HSE06 on r²SCAN geometries gives an O atom (bonded to 1 In and 1 Ga; to 2 In and 1 Ga without the defect; 1.59 Å from the defect) at interstitial H (charge -1; as a hydroxyl; nearest metals Zn at 2.4 Å, Zn at 2.4 Å, Ga at 2.6 Å, In at 2.9 Å and In at 3.5 Å) in low-density a-InGaZnO4 model with ρ = 5.24 g·cm⁻³ (remark: such values missed their lab check; a learned potential made the glass; it may ionize in a larger cell; metals trap two of the electrons, and in HSE06 such forms are almost never as stable as charge +1) a ¹⁷O NMR quadrupolar coupling parameter C_Q of 5.13 MHz.